formula; case; functional; remark; result
gas-phase reaction [AlMe2(OEt)]2 → 2 AlMe2(OEt); -; a collision-limit estimate on r2SCAN-D4//PBE0-D3(BJ); not checked against measurements; "log10(k∞,max/s⁻¹) at 200 °C -6.3; log10(k∞,max/s⁻¹) at 300 °C -1.5; log10(k∞,max/s⁻¹) at 400 °C 1.8"
the gas-phase reaction TeMe(OtBu) → TeMe + OtBu; -; a collision-limit estimate on ωB97M(2)//PBE0-D3(BJ); "not checked against measurements; spin-orbit coupling is treated only roughly"; "log10(k∞,max/s⁻¹) at 200 °C -6.2; log10(k∞,max/s⁻¹) at 300 °C -1.9; log10(k∞,max/s⁻¹) at 400 °C 1.2"
gas-phase reaction ZrF4(PMe3) → ZrF4 + PMe3; -; a collision-limit estimate on PBE0-D3(BJ); not checked against measurements; "log10(k∞,max/s⁻¹) at 200 °C 8.3; log10(k∞,max/s⁻¹) at 300 °C 10.0; log10(k∞,max/s⁻¹) at 400 °C 11.1"
gas-phase reaction NbO(NEt2)3 → NbO(NEt2)2 + NEt2; -; a collision-limit estimate on PBE0-D3(BJ); not checked against measurements; "log10(k∞,max/s⁻¹) at 200 °C -16.9; log10(k∞,max/s⁻¹) at 300 °C -10.4; log10(k∞,max/s⁻¹) at 400 °C -5.8"
the gas-phase reaction InCl2(O2CH) → InCl2 + O2CH; -; a collision-limit estimate on ωB97M(2)//PBE0-D3(BJ); not checked against measurements; "log10(k∞,max/s⁻¹) at 200 °C -25.0; log10(k∞,max/s⁻¹) at 300 °C -17.2; log10(k∞,max/s⁻¹) at 400 °C -11.7"
the gas-phase reaction [Be(OEt)2]2 → 2 Be(OEt)2; -; a collision-limit estimate on PBE0-D3(BJ); not checked against measurements; "log10(k∞,max/s⁻¹) at 200 °C -5.3; log10(k∞,max/s⁻¹) at 300 °C -0.7; log10(k∞,max/s⁻¹) at 400 °C 2.5"
gas-phase reaction MoH4 → MoH3 + H; -; a collision-limit estimate on CCSD(T)//PBE0-D3(BJ); not checked against measurements; "log10(k∞,max/s⁻¹) at 200 °C -9.8; log10(k∞,max/s⁻¹) at 300 °C -5.1; log10(k∞,max/s⁻¹) at 400 °C -1.8"
gas-phase reaction SnH2Br2 → SnH2Br + Br; -; a collision-limit estimate on ωB97M-V//PBE0-D3(BJ); not checked against measurements; "log10(k∞,max/s⁻¹) at 200 °C -17.8; log10(k∞,max/s⁻¹) at 300 °C -11.8; log10(k∞,max/s⁻¹) at 400 °C -7.5"
the gas-phase reaction Y(OEt)3 → Y(OEt)2 + OEt; -; a collision-limit estimate on CCSD(T)//PBE0-D3(BJ); not checked against measurements; "log10(k∞,max/s⁻¹) at 200 °C -32.8; log10(k∞,max/s⁻¹) at 300 °C -23.8; log10(k∞,max/s⁻¹) at 400 °C -17.5"
gas-phase reaction MoCl5(NHMe2) → MoCl5 + HNMe2; -; a collision-limit estimate on ωB97M-V//PBE0-D3(BJ); not checked against measurements; "log10(k∞,max/s⁻¹) at 200 °C 6.3; log10(k∞,max/s⁻¹) at 300 °C 8.5; log10(k∞,max/s⁻¹) at 400 °C 10.0"
gas-phase reaction SeH(SH) → SeH + SH; -; a collision-limit estimate on CCSD(T)//PBE0-D3(BJ); not checked against measurements; "log10(k∞,max/s⁻¹) at 200 °C -8.8; log10(k∞,max/s⁻¹) at 300 °C -4.4; log10(k∞,max/s⁻¹) at 400 °C -1.3"
gas-phase reaction P(SH)3 → P(SH)2 + SH; -; a collision-limit estimate on PBE0-D3(BJ); not checked against measurements; "log10(k∞,max/s⁻¹) at 200 °C -9.7; log10(k∞,max/s⁻¹) at 300 °C -4.9; log10(k∞,max/s⁻¹) at 400 °C -1.5"
the gas-phase reaction [Zn(SiH3)2]2 → 2 Zn(SiH3)2; -; a collision-limit estimate on ωB97M(2)//PBE0-D3(BJ); "not checked against measurements; at the collision or kT/h limit"; "log10(k∞,max/s⁻¹) at 300 °C 13.1; log10(k∞,max/s⁻¹) at 400 °C 13.1"
the gas-phase reaction InI3 → InI2 + I; -; a collision-limit estimate on r2SCAN-D4//PBE0-D3(BJ); not checked against measurements; "log10(k∞,max/s⁻¹) at 200 °C -8.9; log10(k∞,max/s⁻¹) at 300 °C -4.3; log10(k∞,max/s⁻¹) at 400 °C -1.1"
the gas-phase reaction SiH3(SH) → SiH3 + SH; -; a collision-limit estimate on PBE0-D3(BJ); not checked against measurements; "log10(k∞,max/s⁻¹) at 200 °C -22.4; log10(k∞,max/s⁻¹) at 300 °C -15.5; log10(k∞,max/s⁻¹) at 400 °C -10.6"
the gas-phase reaction ZnCl(Me-amd) → Zn(Me-amd) + Cl; Me-amd: N,N'-dimethylacetamidinato; a collision-limit estimate on ωB97M(2)//PBE0-D3(BJ); not checked against measurements; "log10(k∞,max/s⁻¹) at 200 °C -33.1; log10(k∞,max/s⁻¹) at 300 °C -24.3; log10(k∞,max/s⁻¹) at 400 °C -18.2"
gas-phase reaction VBr3 → VBr2 + Br; -; a collision-limit estimate on ωB97M(2)//PBE0-D3(BJ); "not checked against measurements; the program warned about an electronic state"; "log10(k∞,max/s⁻¹) at 200 °C -15.4; log10(k∞,max/s⁻¹) at 300 °C -10.0; log10(k∞,max/s⁻¹) at 400 °C -6.2"
gas-phase reaction Bi(tBu)Cl2 → BiCl2 + tBu; -; a collision-limit estimate on ωB97M-V//PBE0-D3(BJ); not checked against measurements; "log10(k∞,max/s⁻¹) at 200 °C -0.4; log10(k∞,max/s⁻¹) at 300 °C 3.1; log10(k∞,max/s⁻¹) at 400 °C 5.6"
gas-phase reaction BF3(OMe2) → BF3 + Me2O; -; a collision-limit estimate on PBE0-D3(BJ); not checked against measurements; "log10(k∞,max/s⁻¹) at 200 °C 12.1; log10(k∞,max/s⁻¹) at 300 °C 13.0"
gas-phase reaction Ag(NEtMe) → Ag + NEtMe; -; a collision-limit estimate on CCSD(T)//PBE0-D3(BJ); not checked against measurements; "log10(k∞,max/s⁻¹) at 200 °C 1.9; log10(k∞,max/s⁻¹) at 300 °C 4.4; log10(k∞,max/s⁻¹) at 400 °C 6.1"
gas-phase reaction ZnH(OEt) → Zn(OEt) + H; -; a collision-limit estimate on CCSD(T)//PBE0-D3(BJ); not checked against measurements; "log10(k∞,max/s⁻¹) at 200 °C -21.8; log10(k∞,max/s⁻¹) at 300 °C -15.1; log10(k∞,max/s⁻¹) at 400 °C -10.3"
the gas-phase reaction InH3(AsH3) → InH3 + AsH3; -; a collision-limit estimate on CCSD(T)//PBE0-D3(BJ); not checked against measurements; "log10(k∞,max/s⁻¹) at 200 °C 12.3; log10(k∞,max/s⁻¹) at 300 °C 12.8"
the gas-phase reaction Si(NMe2)3(OtBu) → Si(NMe2)2(OtBu) + NMe2; -; a collision-limit estimate on CCSD(T)//PBE0-D3(BJ); not checked against measurements; "log10(k∞,max/s⁻¹) at 200 °C -25.4; log10(k∞,max/s⁻¹) at 300 °C -17.4; log10(k∞,max/s⁻¹) at 400 °C -11.8"
gas-phase reaction Ga(dmp) → Ga + dmp; dmp: 3-dimethylaminopropyl; a collision-limit estimate on ωB97M-V//PBE0-D3(BJ); not checked against measurements; "log10(k∞,max/s⁻¹) at 200 °C -14.1; log10(k∞,max/s⁻¹) at 300 °C -8.6; log10(k∞,max/s⁻¹) at 400 °C -4.7"
gas-phase reaction Rh(allyl)(CO)2 → Rh(allyl)(CO) + CO; -; a collision-limit estimate on r2SCAN-D4//PBE0-D3(BJ); not checked against measurements; "log10(k∞,max/s⁻¹) at 200 °C -5.3; log10(k∞,max/s⁻¹) at 300 °C -1.2; log10(k∞,max/s⁻¹) at 400 °C 1.6"
the gas-phase reaction WO2(OEt)2 → WO2(OEt) + OEt; -; a collision-limit estimate on ωB97M-V//PBE0-D3(BJ); not checked against measurements; "log10(k∞,max/s⁻¹) at 200 °C -28.1; log10(k∞,max/s⁻¹) at 300 °C -19.6; log10(k∞,max/s⁻¹) at 400 °C -13.7"
the gas-phase reaction AlH2(OtBu) → AlH2 + OtBu; -; a collision-limit estimate on ωB97M-V//PBE0-D3(BJ); not checked against measurements; "log10(k∞,max/s⁻¹) at 200 °C -35.9; log10(k∞,max/s⁻¹) at 300 °C -26.4; log10(k∞,max/s⁻¹) at 400 °C -19.7"
gas-phase reaction Ba(acac)2 → Ba(acac) + acac; acac: acetylacetonato; a collision-limit estimate on PBE0-D3(BJ); not checked against measurements; "log10(k∞,max/s⁻¹) at 200 °C -31.1; log10(k∞,max/s⁻¹) at 300 °C -22.1; log10(k∞,max/s⁻¹) at 400 °C -15.8"
the gas-phase reaction GaMe2(nPr) → GaMe2 + nPr; -; a collision-limit estimate on ωB97M(2)//PBE0-D3(BJ); not checked against measurements; "log10(k∞,max/s⁻¹) at 200 °C -14.4; log10(k∞,max/s⁻¹) at 300 °C -8.5; log10(k∞,max/s⁻¹) at 400 °C -4.4"
gas-phase reaction LaEtCl2 → LaCl2 + Et; -; a collision-limit estimate on r2SCAN-D4//PBE0-D3(BJ); not checked against measurements; "log10(k∞,max/s⁻¹) at 200 °C -8.7; log10(k∞,max/s⁻¹) at 300 °C -3.8; log10(k∞,max/s⁻¹) at 400 °C -0.4"
the gas-phase reaction MnCp(CO)2(PMe3) → MnCp(CO)2 + PMe3; -; a collision-limit estimate on r2SCAN-D4//PBE0-D3(BJ); "not checked against measurements; a ground state's spin is unsure"; "log10(k∞,max/s⁻¹) at 200 °C -4.2; log10(k∞,max/s⁻¹) at 300 °C 0.1; log10(k∞,max/s⁻¹) at 400 °C 3.1"
the gas-phase reaction BMe(NMe2)2 → BMe(NMe2) + NMe2; -; a collision-limit estimate on ωB97M-V//PBE0-D3(BJ); not checked against measurements; "log10(k∞,max/s⁻¹) at 200 °C -30.5; log10(k∞,max/s⁻¹) at 300 °C -21.7; log10(k∞,max/s⁻¹) at 400 °C -15.5"